Calculations on tetragonal CdZnO2 in P-4m2, No. 115 with WC yield a volume of 13.9 Å³/atom. Calculations on an orthorhombic SiGe(100) slab in Pmna, No. 53 (7.9 Å layer with hydrogen surface passivation) with HSE06@PBE yield a calculated smallest direct gap of 1.760 eV.